titanium disilicide (TiSi₂) in P6₂22, (0001) cleavage, C40 type
functional: r²SCAN
remark: this method missed its lab check; leaves out plastic flow and lattice trapping
Griffith fracture toughness K_Ic: 1.12 MPa m^0.5

barium stannate (BaSnO₃) in Pm3̄m, (100) cleavage, perovskite type, cubic phase
functional: r²SCAN
remark: this method missed its lab check; may depend on the slab's thickness; leaves out plastic flow and lattice trapping
Griffith fracture toughness K_Ic: 0.80 MPa m^0.5

titanium aluminum nitride Ti₂AlN in P6₃/mmc, (0001) cleavage, hexagonal MAX phase
functional: r²SCAN
remark: this method missed its lab check; r2SCAN probably overstates the clean faces' magnetism; leaves out plastic flow and lattice trapping
Griffith fracture toughness K_Ic: 1.20 MPa m^0.5

platinum (Pt) in Fm3̄m, (311) cleavage
functional: r²SCAN
remark: this method missed its lab check; a lower, probably false magnetic state was set aside; leaves out plastic flow and lattice trapping
Griffith K_Ic for the least tough crack-front direction: 0.79 MPa m^0.5
ideally brittle (Griffith) mode I toughness, maximised over crack front orientation: 0.80 MPa m^0.5